r²SCAN gives an O atom (bonded to 1 In, 1 Ga and 1 Zn at 1.84 to 2.16 Å) in amorphous InGaZnO4 of low density (4.75 g/cm³) (defect-free, quenched sample 3) (remark: such values missed their lab check; a learned potential made the glass) a NQCC C_Q for ¹⁷O of 4.24 MHz and a η (EFG) of 0.28.